First-principles data

hexagonal beryllium(0001) grown on trigonal palladium thiophosphate (0001) was studied in r²SCAN+rVV10, where its closest atomic contact across the interface equals 2.03 angstrom and its dipole potential step across the interface equals -0.279 eV.

Within r²SCAN+rVV10, cubic aluminum(100) grown on cubic calcium selenide (100) is found to have a closest atomic contact across the interface of 2.76 angstrom and a dipole potential step across the interface of 1.03 eV.

Within r²SCAN+rVV10, cubic hafnium nitride (100) grown on orthorhombic RuGa2(010) is found to have a closest atomic contact across the interface of 2.12 angstrom and a dipole potential step across the interface of -2.71 eV.

Within r²SCAN+rVV10, P213 CoSi(110) on R-3m KTbS2(10-14) is found to have a closest atomic contact across the interface of 2.25 angstrom and a dipole potential step across the interface of 1.59 eV.

orthorhombic AuSn4(010) grown on cubic iron monosilicide (100) was studied in r²SCAN+rVV10, where its closest atomic contact across the interface equals 2.51 angstrom and its dipole potential step across the interface equals -0.239 eV.

orthorhombic calcium stannate (010) grown on cubic copper tantalum sulfide (100), coincidence cell 2 was studied in r²SCAN+rVV10, where its closest atomic contact across the interface equals 1.83 angstrom.

Within r²SCAN+rVV10, cubic silver(110) grown on cubic zirconium oxysulfide (110) is found to have a closest atomic contact across the interface of 2.48 angstrom and a dipole potential step across the interface of -0.274 eV.

Within r²SCAN+rVV10, cubic boron phosphide (110) grown on cubic aluminum phosphide (100), coincidence cell 2 is found to have a closest atomic contact across the interface of 1.96 angstrom and a dipole potential step across the interface of -0.767 eV.